DFT results

## ZnCo2MnO4 in Pmc21
r2SCAN+U results
formation energy: -1.5 eV per atom

## Fe2SnGe in P4/nmm
r2SCAN results
formation energy: 0.1 eV per atom

## RhYH$_6$ in R-3m, #166
r2SCAN results
formation energy: -0.5 eV per atom

## CaAs$_2$Se$_4$ in P4/mmm, #123
r2SCAN results
formation energy: -0.6 eV per atom

## NbGe$_6$ in Cmcm, #63
r2SCAN results
formation energy: 0.0 eV per atom

## NiO in Cmcm, #63
r2SCAN+U results
formation energy: -1.0 eV per atom
lab value: NiO (cubic, Fm-3m): formation enthalpy -240 kJ/mol (298 K)

## Co$_{11}$LiO$_{12}$ in C2/m, #12
r2SCAN+U results
formation energy: -1.3 eV per atom

## BiNiO2F in Imma
r2SCAN+rVV10 results
formation energy: -1.6 eV per atom